First-principles data

Within PBEsol, TiW in P21/m (+1.5% biaxial strain in the (001) plane) (remark: without LO-TO splitting) is found to have a highest Γ-point phonon frequency of 266 1/cm. K2PdCl4 in P4/mmm (+1.5% biaxial strain in the (001) plane) was studied in rev-vdW-DF2, where its total energy per atom referenced to zero strain equals 1.358 meV per atom and its ⟨σ∥⟩ (tension positive) equals 0.495 GPa. Within PBEsol, RuTiV2O8 in Cm is found to have a mass density of 4.593 g/cm3, a mean nearest-neighbour distance of 1.814 angstrom, a cell parameter a of 12.10 angstrom, a b of 3.757 angstrom, a length of lattice vector c of 6.380 angstrom and a β (conventional cell) of 109.2 °. Within HSE06@PBE, K5Sr2As3 in I4/mmm is found to have a calculated smallest direct gap of 0.753 eV. WTi3O8 in C2/m was studied in TPSS (remark: doubtful: the result may owe much to the strain of another method's geometry), where its net magnetization equals 0.12 μ_B/atom. HfCoPtSi2 in Cmme was studied in PET-OMat-S (machine-learned potential), where its bulk modulus B equals 183 GPa. Experimentally, NiSi (Pnma) has a Young's modulus of 132 GPa (average in polycrystalline thin film). NiSi in Pmmn was studied in PBEsol, where its DOS within ~0.2 eV of EF equals 0.278 states/eV per atom, its average band velocity magnitude at EF equals 5.918 10⁵ m/s, its G_Hill equals 75.82 GPa, its Hill Young's modulus EH equals 200.5 GPa, its ν (Hill average) equals 0.323 and its longitudinal wave velocity of the polycrystalline aggregate equals 6.739 km/s. Within rSCAN, simple cubic Ge in Pm-3m is found to have a DOS at the Fermi level of 0.462 states/eV per atom and an elastic stiffness constant C44 of 16.86 GPa.